Computed values

We ran r2SCAN on Zr5MoRu4 in P4/mmm and found that its average interband ε₂ between 800 and 2500 nm is 31.

When La2Cu4AsP3 in P-4m2 is calculated with r2SCAN, the average interband ε₂ between 800 and 2500 nm is 12.

We ran r2SCAN on Ir5In2Sn5 in I4mm and found that its average interband ε₂ between 800 and 2500 nm is 27.

When ZrRh2Cu in P4/mmm is calculated with r2SCAN, the average interband ε₂ between 800 and 2500 nm is 22.

When Ac4SiS3 in I4/mmm is calculated with r2SCAN+rVV10, the average interband ε₂ between 800 and 2500 nm is 6.8.

When Ca2PdSn3 in Cm is calculated with r2SCAN, the average interband ε₂ between 800 and 2500 nm is 32.

When Y2RuIrGa4 in Amm2 is calculated with r2SCAN, the average interband ε₂ between 800 and 2500 nm is 34.

We ran r2SCAN on GdRu2Ge2 in I4/mmm and found that its average interband ε₂ between 800 and 2500 nm is 18.